First-principles data

Calculations on an In atom (bonded to 5 O; 2.80 Å from the defect) at an O vacancy (charge +2; the missing O was bonded to 3 In and 1 Ga; nearest metals In at 2.0 Å, In at 2.2 Å, Ga at 2.8 Å, In at 2.8 Å and In at 3.5 Å) in amorphous InGaZnO4 quenched at 270 K/ps with HSE06 on r2SCAN geometries (remark: such values missed their lab check, which had only other elements; a learned potential made the glass; the structure isn't a minimum in HSE06; includes a lasting rearrangement of the glass) yield a ¹¹⁵In quadrupolar coupling constant C_Q of 340 MHz.